PBEsol gives ZrVSn (I4/mmm) a B0 of 134 GPa.
PBEsol predicts that Cd2Si2P3As (#5) (remark: doubtful) has an average ε∞ of 11.63 and an orientationally averaged refractive index in the long-wavelength limit of 3.411.